Compound & Case & Theory & Remark & O 1s XPS binding energy shift (initial-state approximation) referenced to the mean of all O sites in the defect-free film [eV] & Initial-state O 1s core-level shift (CLS) from the same atom's binding energy in the pristine structure [eV] \\
\hline
amorphous InGaZnO$_{4}$ quenched at 3 K/ps & O atom (bonded to 3 In and 1 Ga; 3.05 Å from the defect) at an O vacancy (charge 0; the missing O was bonded to 1 In, 1 Ga and 2 Zn; nearest metals Zn at 1.7 Å, Ga at 1.8 Å, Zn at 2.3 Å, In at 2.4 Å and Zn at 2.9 Å) & r2SCAN & not checked against measurements; a learned potential made the glass; with the core hole its sign may differ & 0.15 & -0.06 \\
amorphous multicomponent oxide with In, Ga and Zn cations in a mole ratio of 1:3:2 & O atom (of a hydroxyl; neighbours Ga at 1.88 Å (which has 4 O), Zn at 1.97 Å (4 O), Zn at 2.39 Å (5 O); H at 0.981 Å; 0.98 Å from the defect) at interstitial H (charge +1; as a hydroxyl; nearest metals Ga at 2.3 Å, Zn at 2.4 Å, Zn at 2.7 Å, Zn at 2.7 Å and Ga at 3.2 Å) & r2SCAN & not checked against measurements; a learned potential made the glass; without the cell's charged background, about 0.2 eV higher per unit of positive charge; with the core hole its sign may differ & 1.29 & 2.01 \\